Al4InP5 (R3m), [0001] axis strained by +1%, remaining dimensions unchanged / DFT (PBE) / mh* (harmonic average over directions) 0.382 mₑ
CaCH2O3Cl (C2/m), +2% biaxial strain in the (001) plane, other dimensions held / DFT-LDA / mh* (harmonic average over directions) 2.931 mₑ
cubic perovskite MnRbF3, (001) biaxial strain, ε = +1% / DFT (PBEsol) (remark: doubtful) / mh* (harmonic average over directions) 2.888 mₑ
AlGa2InO6 (R3), (0001) biaxial strain, ε = -0.75% / DFT (PBE) / mh* (harmonic average over directions) 1.666 mₑ / strain energy 1.793 meV/atom / average in-plane normal stress (+ tensile, − compressive) -3.219 GPa
CuYS2O8 (Amm2) / DFT-LDA (remark: doubtful) / mh* (harmonic average over directions) 2.748 mₑ
TiPt2S2Se4, sheet, +1% uniaxial strain along a shortest lattice vector / SCAN / mh* (harmonic average over directions) 0.380 mₑ
MgCdSSe (P3m1), (11-20)-plane biaxial strain: +1.5%, cell clamped out of plane / DFT (PBE) / mh* (harmonic average over directions) 0.426 mₑ / strain energy 3.548 meV/atom / average in-plane normal stress (+ tensile, − compressive) 1.568 GPa
AlGaY2P4 (Cm) / DFT (PBE) / mh* (harmonic average over directions) 1.243 mₑ
cubic AlLaO3, under uniaxial strain of +2% in the [110] direction / SCAN (remark: doubtful) / mh* (harmonic average over directions) 0.928 mₑ
SrZnF4 (Cmc21) / r2SCAN meta-GGA (remark: doubtful) / mh* (harmonic average over directions) 2.292 mₑ
AlCuBr4 (C2/m) / DFT-LDA (remark: doubtful) / mh* (harmonic average over directions) 1.594 mₑ
InB6N7 (Fmm2) / DFT-LDA / mh* (harmonic average over directions) 1.164 mₑ
AlInO3 (R32), (10-10)-plane biaxial strain: -3.6%, cell clamped out of plane / DFT (PBE) (remark: doubtful) / mh* (harmonic average over directions) 1.498 mₑ
Ga2BiLaO6 (I-42m) / r2SCAN+rVV10 / mh* (harmonic average over directions) 1.419 mₑ
ZnPbSb4O12 (P-31m) / vdW-DF-C09 / mh* (harmonic average over directions) 1.458 mₑ
molybdite (MoO3) / DFT-LDA / mh* (harmonic average over directions) 1.569 mₑ
ScGe2SbTe5 (P3m1), (0001) biaxial strain, ε = -0.75% / GLLB-SC / mh* (harmonic average over directions) 0.131 mₑ
In2Sc3N5 (R-3m), (0001) biaxial strain, ε = -0.8% / DFT (PBEsol) (remark: doubtful: the differences between the cells may be largely numerical noise or rounding) / mh* (harmonic average over directions) 0.398 mₑ
La3SrAs3S (P-6m2) / RPBE / mh* (harmonic average over directions) 0.348 mₑ
SnCSi2O8 (Cmmm) / DFT (PBE) (remark: doubtful) / mh* (harmonic average over directions) 1.905 mₑ
Mo4SSe7 (P3m1), (0001) biaxial strain, ε = +2% / GFN1-xTB (tight binding) / mh* (harmonic average over directions) 2.002 mₑ
Zr3Hf3N4O6 (Cm) / r2SCAN meta-GGA (remark: doubtful) / mh* (harmonic average over directions) 1.503 mₑ
GaCuBr4, freestanding sheet / DFT (PBE) (remark: doubtful) / mh* (harmonic average over directions) 1.839 mₑ
Ti2ZrHfO8 (P422), under uniaxial strain of -4.5% in the [110] direction / r2SCAN meta-GGA (remark: doubtful) / mh* (harmonic average over directions) 3.588 mₑ
gamma-CuBr / r2SCAN+D3(BJ) / mh* (harmonic average over directions) 0.626 mₑ [measured: hole mass = 1.4 m_e]
CuKO (I4/mmm) / RPBE (remark: doubtful) / mh* (harmonic average over directions) 4.629 mₑ
phenacite-type Ge3N4, (0001)-plane biaxial strain: +2%, cell clamped out of plane / DFT (PBE) (remark: doubtful) / mh* (harmonic average over directions) 3.584 mₑ / strain energy 12.95 meV/atom
příbramite (CuSbSe2) (Pnma), +3% biaxial strain in the (001) plane, other dimensions held / DFT (PBEsol) / mh* (harmonic average over directions) 1.486 mₑ
tetragonal WO3 (P4/nmm), sheared by +1.5% between the [001] and [110] axes / DFT (PBE) (remark: doubtful) / mh* (harmonic average over directions) 1.689 mₑ
InGaAl2N4 (Cm), -1% biaxial strain in the (001) plane / DFT (PBEsol) / mh* (harmonic average over directions) 0.553 mₑ / strain energy 2.492 meV/atom / average in-plane normal stress (+ tensile, − compressive) -3.276 GPa
Sn2LaLiO6 (Fm-3m) / PBEsol+D3(BJ) (remark: doubtful) / mh* (harmonic average over directions) 1.203 mₑ
SnSSe, sheet, +0.8% biaxial strain in its plane / DFT (PBE) / mh* (harmonic average over directions) 0.577 mₑ / strain energy 1.277 meV/atom / mean normal membrane stress (tension positive) 0.600 N/m